Simulation summary

6-coordinate surface site on α-AlF3(01-12), reaction Al* + 3 F* + 2 Zn(C2H5)2(g) → Al vacancy + AlF(C2H5)2(g) + 2 ZnF(C2H5)(g) at a top Al atom (originally bonded to 6 F), in-plane supercell area: 1.92 nm2 by HSE06-D3(BJ)//r²SCAN+rVV10 (remark: r2SCAN+rVV10 missed its lab check on which materials etch) -> overall reaction energy, normalized per atom removed 6.61 eV
MnCl2(10-14) facet, reaction Mn* + 2 Cl* + 2 THF(g) → Mn vacancy + MnCl2(THF)2(g) at a top Mn atom (originally bonded to 5 Cl), in-plane supercell area: 1.58 nm2 by rev-vdW-DF2//r²SCAN+rVV10 (remark: not checked against measurements) -> overall reaction energy, normalized per atom removed 0.63 eV
fluorinated monoclinic ZrO2(-111), with 18.0 F per nm², reaction Zr* + 4 F* + 2 Htfac(g) → Zr vacancy + ZrF2(tfac)2(g) + 2 HF(g) (tfac = trifluoroacetylacetonate) at a top Zr atom (originally bonded to 6 F; already out on the surface, 6.4 Å from its lattice site), in a rebuilt form of the surface, 1.33 nm² cell by ωB97M-V//r²SCAN+rVV10 (remark: r2SCAN+rVV10 missed its lab check on which materials etch; the surface has many rebuilt forms, and lower ones may exist; the surface is metastable, as it has a lower form) -> overall reaction energy, normalized per atom removed 1.96 eV
bulk PdCl2 (Pnnm), etch reaction PdCl2(s) + 2 PMe3(g) → PdCl2(PMe3)2(g) by RPBE//r²SCAN+rVV10 (remark: only r2SCAN+rVV10 has a lab check's verdict) -> overall reaction energy, normalized per atom removed -2.39 eV
(110) ZnF2 with one additional ZnF2 unit, reaction Zn* + 2 F* + 2 Si(CH3)3(OCH3)(g) → Zn(OCH3)2(g) + 2 SiF(CH3)3(g) at the added Zn atom (originally bonded to 5 F), in-plane supercell area: 1.65 nm2 by RPBE//r²SCAN+rVV10 (remark: r2SCAN+rVV10 missed its lab check on which materials etch) -> overall reaction energy, normalized per atom removed 0.32 eV
SnF4(001) facet, reaction Sn* + 4 F* + C2H6(g) → Sn vacancy + SnF3(C2H5)(g) + HF(g) at a top Sn atom (originally bonded to 6 F), in-plane supercell area: 1.65 nm2 by rev-vdW-DF2//r²SCAN+rVV10 (remark: r2SCAN+rVV10 missed its lab check on which materials etch) -> overall reaction energy, normalized per atom removed 3.47 eV
bulk solid GaF3 (R-3c), etch reaction GaF3(s) + CH3CN(g) → GaF3(CH3CN)(g) by RPBE//r²SCAN+rVV10 (remark: only r2SCAN+rVV10 has a lab check's verdict) -> overall reaction energy, normalized per atom removed 0.27 eV
HfF4(-111) facet, reaction Hf* + 4 F* + 4 SiH4(g) → Hf vacancy + HfH4(g) + 4 SiH3F(g) at a top Hf atom (originally bonded to 6 F), in-plane supercell area: 1.78 nm2 by ωB97M-V//r²SCAN+rVV10 (remark: r2SCAN+rVV10 missed its lab check on which materials etch) -> overall reaction energy, normalized per atom removed 7.55 eV
sixfold-coordinated site on ScF3(100), reaction Sc* + 3 F* + HCOOH(g) → Sc vacancy + ScF2(HCOO)(g) + HF(g) at a top Sc atom (originally bonded to 6 F), in-plane supercell area: 1.62 nm2 by r²SCAN+rVV10 (remark: this method missed its lab check on which materials etch; includes a rearrangement of the surface; the vacancy's form may be peculiar to r2SCAN+rVV10) -> overall reaction energy, normalized per atom removed 4.19 eV
bulk solid Al2O3 (R-3c), etch reaction 1/2 Al2O3(s) + 3 HCl(g) + N2H4(g) → AlCl3(N2H4)(g) + 1.5 H2O(g) by rev-vdW-DF2//r²SCAN+rVV10 (remark: only r2SCAN+rVV10 has a lab check's verdict) -> overall reaction energy, normalized per atom removed -0.29 eV
fluorinated (111) surface of cubic bixbyite Y2O3, 3.1 F atoms/nm², reaction Y* + 3 F* + 2 HI(g) → Y vacancy + YFI2(g) + 2 HF(g) at a top Y atom (originally bonded to 3 O and 3 F), in-plane supercell area: 1.94 nm2 by RPBE//r²SCAN+rVV10 (remark: r2SCAN+rVV10 missed its lab check on which materials etch) -> overall reaction energy, normalized per atom removed 6.35 eV